DFT results

Task: estimate the r²SCAN result for the trigonal Mn2Ru4N (0001) surface in P-3m1, no. 164.
Answer: surface energy per unit area 2.3 J/m2

Task: estimate the r2SCAN+rVV10 result for the monoclinic PbBi2Te4 (20-1) surface in C2/c, no. 15.
Answer: surface energy per unit area 0.3 J/m2

Q: What does r²SCAN give for the (011) face of orthorhombic nickel(II) chromate (NiCrO4) in Cmcm, no. 63?
A: The surface energy per unit area is 0.6 J/m2.

Task: estimate the r2SCAN+rVV10 result for the rhombohedral ordered Ba0.25Ca0.75Se (01-18) surface in R-3m, no. 166.
Answer: surface energy per unit area 0.5 J/m2

Q: What does r2SCAN+rVV10 give for the tetragonal Ag2MgSnTe4 (101) surface in I-4, no. 82?
A: The surface energy per unit area is 0.4 J/m2.

Q: What does r2SCAN+rVV10 give for the half-Heusler TaCoSn (110) surface (spin-restricted)?
A: The surface energy per unit area is 2.7 J/m2.

Q: What does r2SCAN+rVV10 give for the orthorhombic Cs3NbTe4 (021) surface in Pnma, no. 62?
A: The surface energy per unit area is 0.3 J/m2.

Task: estimate the r²SCAN result for the tetragonal Zr2OsPtSb2 (101) surface in I-42d, no. 122 (remark: may be polar).
Answer: surface energy per unit area 1.8 J/m2

Q: What does r²SCAN give for the (116) surface of MnCu3 in I4/mmm?
A: The surface energy per unit area is 1.7 J/m2.

Task: estimate the r²SCAN result for the (230) surface of Be2GeSiN4 in Pc (remark: may be polar).
Answer: surface energy per unit area 2.4 J/m2

Task: estimate the r²SCAN result for the (0001) surface of Y7ScO12 in R-3.
Answer: surface energy per unit area 1.4 J/m2

Task: estimate the r²SCAN result for the monoclinic Zn(OH)2·H2O (010) surface in Cc, no. 9.
Answer: surface energy per unit area 0.4 J/m2

Q: What does r²SCAN give for the tetragonal MgHg2 (211) surface in I4/mmm, no. 139?
A: The surface energy per unit area is 0.5 J/m2.

Q: What does r²SCAN give for the (112) surface of Nb3W in Immm?
A: The surface energy per unit area is 2.5 J/m2.

Task: estimate the r²SCAN result for the tetragonal MoTc4Si3 (110) surface in I4/mcm, no. 140.
Answer: surface energy per unit area 2.3 J/m2

Q: What does r²SCAN give for the monoclinic Li4Al8Nb3VN16 (10-2) surface in P21, no. 4 (remark: perhaps lowered by a distortion)?
A: The surface energy per unit area is 1.8 J/m2.

Q: What does r²SCAN give for the triclinic K2Ba7(O2)8 (12-1) surface in P-1, no. 2?
A: The surface energy per unit area is 0.3 J/m2.

Q: What does r²SCAN give for the rhombohedral Gd2Ir3Zn (21-31) surface in R-3m, no. 166?
A: The surface energy per unit area is 1.8 J/m2.

Q: What does r²SCAN give for the (411) surface of La2C3 in I-43d?
A: The surface energy per unit area is 0.9 J/m2.

Q: What does r²SCAN give for the tetragonal BeAu2SiTe4 (101) surface in I-4, no. 82 (remark: perhaps lowered by a distortion)?
A: The surface energy per unit area is 0.2 J/m2.

Task: estimate the r²SCAN result for the cubic Co2MnSn (331) surface in Fm-3m, no. 225.
Answer: surface energy per unit area 2.0 J/m2

Task: estimate the r2SCAN+rVV10 result for the (102) surface of chalcopyrite BeSiAs2 in I-42d.
Answer: surface energy per unit area 1.2 J/m2

Q: What does r²SCAN give for the (101) surface of TlAuS in Cmcm?
A: The surface energy per unit area is 0.2 J/m2.

Task: estimate the r²SCAN result for the monoclinic dysprosium(III) oxide (401) surface.
Answer: surface energy per unit area 1.1 J/m2